Simulation summary

At the DFT (PBEsol) level, RaSrMgMoO6 [F-43m] shows a ν_VRH of 0.257, a speed of sound (longitudinal, polycrystalline) of 5.900 km/s, an aggregate shear-wave velocity VS of 3.374 km/s and a θD from elastic constants of 475.2 K.

At the BLYP level, V2Al [Cmcm] (at 9 gigapascals) shows a mean atomic volume of 14 A^3/atom.

According to r2SCAN+D4, trigonal AgC2N3 [P3_121] (ε_[1-100] = +3%, uniaxial) has a calculated bandgap energy of 3.6 eV.

At the rVV10 level, TeAsCl [P6_3mc] shows a softest optical mode frequency at q = 0 (negative if unstable) of 27.08 1/cm.

At the HSE06 hybrid DFT level, MoSiGe [P3_212] (at 9 gigapascals) shows a calculated bandgap energy of 0.5 eV.

At the MACE-MPA-0 (machine-learned potential) level, Sc6GaN7 [Immm] (remark: without LO-TO splitting) shows a highest Γ-point phonon frequency of 620 1/cm.

According to PBEsol+SOC, In2GaAlP4 [P3m1] (at 4 GPa) (remark: without LO-TO splitting) has a highest Γ-point phonon frequency of 457 1/cm.

At the HSE06 hybrid DFT level, LaPtBiO6 [P312] (remark: without LO-TO splitting) shows a highest Γ-point phonon frequency of 667 1/cm.

At the DFT (PBEsol) level, D019 Ni3Sn (ε_biax = +1.6% in the (0001) plane, all other strains zero) shows a DOS within ~0.2 eV of EF of 0.635 states/eV per atom, a strain energy Es of 8.230 meV atom⁻¹ and an average of the two in-plane principal stresses (tension taken as positive) of 6.293 GPa.

At the DFT (PBEsol) level, InScO3 [R3c] shows a K0 of 175 GPa.

According to r2SCAN+rVV10, Hf4Al2CF [P-3m1] (remark: doubtful: it includes the strain energy of another functional's geometry) has an E_form of -0.9 eV atom⁻¹.

At the r2SCAN meta-GGA level, GaBAsSb [Pmm2] shows an E_form of 0.1 eV atom⁻¹.

At the DFT (PBEsol) level, ordered Cs0.25Rb0.75Br2 [Cm] shows a Hill shear modulus of 3.28 GPa, a Hill-averaged Young's modulus of 8.92 GPa, a maximum phonon frequency at Γ (simulation cell) of 213.7 1/cm, an E_mix (ref. CsBr2 and RbBr2, both C2/m) of 2.256 meV atom⁻¹, a ν_VRH of 0.357 and a speed of sound (longitudinal, polycrystalline) of 2.066 km/s.

At the optB88-vdW level, In5GaAs2Sb4 [Cm] shows a mean atomic volume of 34 A^3/atom.

At the DFT (PBEsol) level, CaIn2PbIBr5 [P1] shows a mean atomic volume of 37 A^3/atom.

According to HSE06 hybrid DFT, Ga4PAs2Sb [I-4] (ε_[110] = -3%, uniaxial) (remark: without LO-TO splitting) has a highest Γ-point phonon frequency of 354 1/cm.